Calculated properties

In3GaAl2N6 in P3m1, +2.4% biaxial strain in the (0001) plane, other dimensions held by r2SCAN → E<sub>strain</sub> 17.04 meV per atom, average in-plane stress (tensile positive) 8.252 GPa
Au6Cu in P4/mmm by HSE06 (remark: without LO-TO splitting) → highest optical phonon frequency at Γ 152 cm⁻¹
LiAu in Pmma, #51 by PBEsol+D3(BJ) (remark: doubtful) → N(E) within ~0.4 eV of E<sub>F</sub> 0.240 states/eV per atom
KHIBr in P6<sub>3</sub>mc, #186 by HSE06 → calculated energy band gap 5.12 eV
Ti<sub>2</sub>Na<sub>2</sub>RbCsO<sub>6</sub> in Amm2, #38, +2.4% [100] uniaxial strain by HSE06 → calculated energy band gap 5.24 eV
PdNbGe in I4/mmm, #139 by HSE06 → N(E) within ~0.2 eV of E<sub>F</sub> 0.387 states/eV per atom
In3Al3NP5 in P3m1 by N12 → elastic constant C<sub>44</sub> 37.80 GPa, VRH Poisson's ratio 0.288, H<sub>V</sub> (empirical estimate) 6.458 GPa, isotropic aggregate V<sub>P</sub> 5.999 km/s, speed of sound (shear waves, polycrystal) 3.276 km/s, θ<sub>D</sub> from the mean sound velocity 396.6 K
B3N2As in P3m1, at 4 GPa by HSE06 → calculated energy band gap 0.00 eV
AlNa<sub>3</sub>As<sub>2</sub> in Ibam, #72 by r²SCAN+D3(BJ)-ATM → average ε<sub>∞</sub> 6.428, direction-averaged n(0) 2.535
WAs<sub>2</sub> in C2/m, #12, -0.5% biaxial strain parallel to (001) by r2SCAN → N(E) within ~0.2 eV of E<sub>F</sub> 0.341 states/eV per atom, E<sub>strain</sub> 0.740 meV per atom, average in-plane stress (tensile positive) -1.536 GPa
BiHf<sub>2</sub>Zn<sub>2</sub>Sb in Imma, #74 by BEEF-vdW (remark: doubtful: it includes the strain energy of another functional's geometry) → mixing enthalpy with respect to P4/nmm ZnHfBi and P4/nmm ZnHfSb 7.744 meV per atom
SrCd2F6 in P-31m by vdW-DF-cx → m<sub>e</sub>* 0.54 m_e
In2Ga4AlP7 in Imm2 by r2SCAN → volume 21.8 Å³/atom
MnGaSi in I4/mmm, +2% biaxial strain in the (001) plane by HISS → volume 13.3 Å³/atom
La<sub>2</sub>Mg in Cmcm, #63 by TM → volume 32.7 Å³/atom
ordered Mg<sub>0.5</sub>Zn<sub>0.5</sub>Se in Pmma, #51 by PBEsol → bulk modulus B<sub>0</sub> 54 GPa
ordered PbGe<sub>0.25</sub>Sn<sub>0.75</sub> in P-43m, #215 by BLYP (remark: without LO-TO splitting) → highest optical phonon frequency at Γ 142 cm⁻¹
NTe<sub>2</sub>O in P-1, #2 by PBEsol → N(E) within ~0.4 eV of E<sub>F</sub> 0.232 states/eV per atom
Al<sub>3</sub>CoTa<sub>2</sub> in R-3m, #166, 7.5 GPa by r2SCAN → phonon-limited basal-plane resistivity at room temperature 37.96 micro-ohm cm, c-axis electron-phonon resistivity at room temperature 28.88 micro-ohm cm, electron-phonon coupling parameter 0.363, 300 K electron mean free path 4.265 nm
Sn<sub>2</sub>BaRb<sub>2</sub>Te<sub>4</sub> in C2/m, #12, fixed Cs<sub>2</sub>BaSn<sub>2</sub>Te<sub>4</sub> cell by MACE-MPA-0 (machine-learned potential) (remark: without LO-TO splitting) → highest optical phonon frequency at Γ 155 cm⁻¹
V<sub>2</sub>RbCsAs<sub>4</sub> in F-43m, #216 by optB88-vdW → E<sub>form</sub> -0.27 eV/atom
BaRh3Sn2 in P6/mmm by r2SCAN → unit cell dimension a 6.049 Å, unit-cell parameter c 3.990 Å, density ρ 8.976 g/cm3, mean NN distance 2.792 Å
Ga<sub>3</sub>WHf<sub>2</sub> in R-3m, #166, fixed Hf<sub>2</sub>WAl<sub>3</sub> cell by HSE06 → frequency of the lowest Γ-point optical mode (negative values denote imaginary frequencies) 73.18 cm⁻¹
Al<sub>2</sub>CO in R-3m, #166 by PBEsol → calculated smallest direct gap 0.613 eV
LiRbO in P4/nmm, #129 by B3PW91 → calculated smallest direct gap 2.316 eV
wolframite-type ScNbO4 in P2/c by LDA (remark: doubtful: it includes the strain energy of another functional's geometry) → E<sub>form</sub> -3.45 eV/atom
GaIn<sub>3</sub>Y<sub>4</sub>Se<sub>2</sub> in Pm, #6 by HSE06 → calculated energy band gap 0.00 eV
Ag<sub>4</sub>Mg<sub>2</sub>Ba in I4/mmm, #139 by PBEsol → frequency of the lowest Γ-point optical mode (negative values denote imaginary frequencies) 65.15 cm⁻¹, phonon-limited basal-plane resistivity at room temperature 15.98 micro-ohm cm, c-axis electron-phonon resistivity at room temperature 17.64 micro-ohm cm, electron-phonon coupling parameter 0.241, 300 K electron mean free path 13.09 nm
SrSi<sub>2</sub> in R-3m, #166 by PBEsol → (ρλ)_ab 31.95 10⁻¹⁶ Ω m², out-of-plane (c-axis) ρλ product 59.57 10⁻¹⁶ Ω m², structural energy difference relative to the I41/amd form 35.62 meV per atom, VRH Poisson's ratio 0.241, isotropic aggregate V<sub>P</sub> 5.749 km/s, speed of sound (shear waves, polycrystal) 3.357 km/s
SrCaHgF6 in Imm2 by PBEsol → bulk modulus B<sub>0</sub> 86 GPa
CsKCu2Cd2S4 in Cmm2 by LDA+U → average ε<sub>∞</sub> 5.228, direction-averaged n(0) 2.287
TaMgSb in P4/nmm, #129, fixed MgHfSb cell by r2SCAN → mean NN distance 2.985 Å, ⟨d<sub>NN</sub>⟩ (Ta site, 12-fold coordination) 3.040 Å